When an ordered monolayer of the thiol C18H38S (R-SH → RS* + H*, R = octadecyl, H* on a surface anion) on pristine anatase TiO<sub>2</sub>(101) (Γ = 3.45 molecules nm⁻², 2/cell) is calculated with rev-vdW-DF2 (remark: not checked against measurements; protons moved, so the layer isn't quite the equation's product), the ΔE<sub>rxn</sub> per molecule (vs uncoated surface + gas, negative if favourable) is -2.24 eV and the ΔE<sub>rxn</sub> per unit area (vs uncoated surface + gas, negative if exothermic) is -7.7 eV/nm².